First-principles data

ScRh6GeP3 (space group P-6, #174) by r²SCAN -> average Bader volume of Sc 10.6 Å^3, average Bader volume of Rh 15.7 Å^3, average Bader volume of Ge 11.9 Å^3, average Bader volume of P 13.9 Å^3
MnIr2Zn (space group Fm-3m, #225) by r²SCAN -> real part of the dielectric constant at a wavelength of 633 nm 3.0, imaginary part of the dielectric constant at a wavelength of 633 nm 28